Simulation summary

| Compound | Symmetry | Functional | Mean ε2 of the transitions between bands from 800 to 2500 nm | Mean absorption of a small sphere in water from 700 to 1350 nm [μm² per μm³] | Mean absorption of a small sphere in water from 400 to 700 nm [μm² per μm³] |
|---|---|---|---|---|---|
| Co5Ni3 | Cmmm, #65 | DFT-r2SCAN | 37.5 | 3.7 | 12.2 |
| Hf6NiAl2 | P-62m, #189 | DFT-r2SCAN | 25.0 | 5.8 | 14.5 |
| ScFeAl | Amm2, #38 | DFT-r2SCAN | 48.4 | 4.7 | 18.6 |
| Y3Pt4Ge6 | P21/m, #11 | DFT-r2SCAN | 28.7 | 7.3 | 15.0 |
| Hf3Zn3C | Fd-3m, #227 | DFT-r2SCAN | 37.5 | 4.9 | 17.1 |
| Ba12Ga3O4 | Im-3 | r2SCAN+rVV10 | 22.7 | 9.9 | 30.0 |
| Lu6FeBi2 | P-62m | r2SCAN+rVV10 | 27.0 | 6.2 | 14.2 |
| C15 CaNi2 | - | DFT-r2SCAN | 42.5 | 5.0 | 22.4 |